First-principles data

Within DD-PBE0 on HSE06 geometries, interstitial Zr in monoclinic ZrO2 (P21/c) (charge -1, spin 1/2, about C1 symmetry, nucleus: Zr with 6 O at 2.13 to 2.48 Å and 2 Zr at 2.63 to 2.67 Å, part of the defect, 2.67 Å from the atom with the most spin) (remark: hardly checked against measurements for such a metal; the orbital term is left out, and may be large; the isotropic part lacks core polarization) is found to have a ⁹¹Zr anisotropic hyperfine coupling constant b (A∥ = a + 2b) of -27.5 MHz.